Calculated properties

HSE06 run on zircon-type VYO4 finished: calculated smallest valence-to-conduction band separation at the same k-point = 4.49 eV; vs experiment: band gap = 3.7 eV (phosphor host, Eu activated)
HSE06 run on TaMgLaCaO6 [Pc, No. 7] finished: calculated energy gap = 5.89 eV
r2SCAN run on BeHg2Te3 [Cc, No. 9] finished: density = 7.21 g/cm³, energy relative to competing phases = 23 meV atom⁻¹, cohesive energy per atom = 2.19 eV/atom
the bands' velocities (r2SCAN, with PBEsol's spin-orbit correction) run on TaNiGe [Pnma] finished: unscreened free-carrier plasma energy (r2SCAN meta-GGA, any SOC correction included) = 2.80 eV
TASK run on delafossite AgInO2 [R-3m] finished: calculated E_g^dir − E_g (TASK) = 0.75 eV
r2SCAN0 run on rock-salt SrO [Fm-3m] finished: ε_inf = 3.23, lowest optical phonon frequency at Γ = 224 cm^-1, wavenumber of the highest vibrational mode at the Brillouin zone center with TO–LO splitting = 489 cm^-1; vs experiment: electronic permittivity = 3.46 (rocksalt)
r2SCAN+rVV10 run on In3AsP2 [Cc, No. 9] finished: lattice thermal conductivity along the a axis at room temperature from the Boltzmann transport equation with r2SCAN = 32.84 W/(m·K), κ_L along b at room temperature (r2SCAN, phonon BTE) = 29.74 W/(m·K), r2SCAN BTE lattice thermal conductivity along c at room temperature = 32.60 W/(m·K), phonon MFP at 50% of cumulative κ_L at room temperature from the Boltzmann transport equation with r2SCAN = 733.0 nm, mean κ_lat at room temperature with no phonon–isotope scattering (r2SCAN phonon BTE) = 31.52 W/(m·K), relative weight of four-phonon processes in the scattering of heat-conducting phonons at room temperature (r2SCAN Boltzmann transport) = 27.0 %
r2SCAN run on (110)-oriented Al3FeSc4 surface [P4/mmm, No. 123] finished: vacuum work function = 3.81 eV
r2SCAN run on Ti3CAs [Cmcm] finished: density = 5.60 g/cm³, energy relative to competing phases = -44 meV atom⁻¹, cohesive energy per atom = 5.93 eV/atom, total DOS at the Fermi energy = 0.47 per eV per atom
r2SCAN+rVV10 run on SnAu2F8 [P-1, No. 2] finished: shear modulus G = 15 GPa, elastic modulus (E) = 39 GPa
r2SCAN run on (100)-oriented Ga7CuSr2 surface [P-4m2, No. 115] finished: surface energy γ = 0.86 J m⁻²
r2SCANh run on LaGeS3 [P21/c] finished: static dielectric constant ε_0 = 14.7
Boltzmann equation in r2SCAN, with Be's mass set to 65.4 run on BeZnO2 [I-42d, No. 122], temperature: 300, mass of: Be, mass: 65.4 finished: relative coherence contribution to the lattice thermal conductivity at room temperature (BTE, r2SCAN, one element's mass changed) = 1.36 %, 4-phonon to total scattering rate ratio τ_4ph⁻¹/τ_tot⁻¹ for heat-carrying modes with one element's mass rescaled (phonon BTE, r2SCAN, 300 K) = 4.6 %, mean free path Λ_50 at which the normalized cumulative κ_lat reaches 0.5 (r²SCAN BTE, one element's mass modified, T = 300 K) = 139.0 nm, lattice thermal conductivity along the a axis at room temperature from the Boltzmann transport equation in r2SCAN with the atomic mass of one element changed = 31.62 W/(m·K), phonon thermal conductivity along the b axis at room temperature from r²SCAN Boltzmann transport calculations with the mass of one atomic species modified = 31.62 W/(m·K), κ_L along c at room temperature (r2SCAN BTE, mass of one atomic species changed) = 25.98 W/(m·K)
r2SCAN, with independent particles run on NiBiO3 [P21/c, No. 14] finished: optical constant k of the film at 365 nm = 0.63, film refractive index at 365 nm = 2.38
r2SCAN run on MoSc3N4 [P-1, No. 2] finished: compression modulus = 238 GPa
r2SCAN+U run on GaNi2SbO6 [R3, No. 146] finished: largest atomic magnetic moment = 1.68 μ_B, magnetization = 0.00 T, energy advantage of parallel spin alignment over the best alternative arrangement = -10 meV per magnetic atom
r2SCAN run on (10-1)-oriented NiAsO3 surface [P1, No. 1] (remark: may be polar) finished: surface energy γ = 0.86 J m⁻²
r2SCAN run on ZnCu2GeSeS3 [Cm, No. 8] finished: lattice thermal conductivity along the a axis at room temperature from the Boltzmann transport equation with r2SCAN = 7.94 W/(m·K), κ_L along b at room temperature (r2SCAN, phonon BTE) = 6.92 W/(m·K), r2SCAN BTE lattice thermal conductivity along c at room temperature = 7.08 W/(m·K), phonon MFP at 50% of cumulative κ_L at room temperature from the Boltzmann transport equation with r2SCAN = 206.0 nm, mean κ_lat at room temperature with no phonon–isotope scattering (r2SCAN phonon BTE) = 7.28 W/(m·K), Γ_4ph/Γ_total of heat-carrying phonons (r2SCAN, 300 K) = 12.4 %
r2SCAN+rVV10 run on Bi2Pt2Cs [I4/mmm, No. 139] finished: ΔH_f = -0.28 eV/atom
r2SCAN+rVV10 run on V2MgO5 [Cmcm, No. 63] finished: largest atomic magnetic moment = 0.68 μ_B, magnetization = 0.00 T, energy advantage of parallel spin alignment over the best alternative arrangement = -4 meV per magnetic atom
HSE06 run on InY3S6 [Pnnm, No. 58] finished: calculated smallest valence-to-conduction band separation at the same k-point = 1.85 eV, density = 4.49 g/cm³, energy relative to competing phases = 23 meV atom⁻¹
r2SCAN+D4 run on CdAs2 [I4122, No. 98] finished: compression modulus = 47 GPa
r2SCAN+rVV10 run on Li2Sr2Zn [Immm] finished: compression modulus = 17 GPa
Boltzmann equation in r2SCAN run on InSc2O [P63/mmc, No. 194], temperature: 300, grain: 20 finished: average relative linewidth ⟨Γ/ω⟩ at room temperature from the r2SCAN phonon Boltzmann equation = 0.74 %, fraction of the phonon thermal conductivity carried by interband tunneling at room temperature (r2SCAN BTE) = 0.61 %